Calculated properties

Task: estimate the HSE06 result for substitutional Os on the Si site in 4H-SiC (4H polytype, charge +2, spin 1, on the quasi-cubic site of Si, about C3v symmetry, nucleus: C with 3 Si at 1.92 to 1.94 Å and 1 Os at 1.94 Å, 1.94 Å from the atom with the most spin, mean of 3 alike).
Answer: smallest-magnitude principal component of the carbon-13 HFC tensor -7.24 MHz, intermediate-magnitude principal value of the ¹³C hyperfine tensor -8.16 MHz, ¹³C hyperfine principal value Azz (largest in magnitude) -14.0 MHz and core spin-polarisation contribution to the ¹³C Fermi contact term -2.54 MHz

Task: estimate the HSE06 result for Cd on C's site in C in Fd-3m (charge +1, spin 3/2, about Td symmetry, nucleus: C with 4 C at 1.54 to 1.56 Å, 2.55 Å from the atom with the most spin, mean of 12 alike).
Answer: smallest-magnitude principal component of the carbon-13 HFC tensor 2.11 MHz, intermediate-magnitude principal value of the ¹³C hyperfine tensor 3.18 MHz, ¹³C hyperfine principal value Azz (largest in magnitude) 3.36 MHz and core spin-polarisation contribution to the ¹³C Fermi contact term -0.64 MHz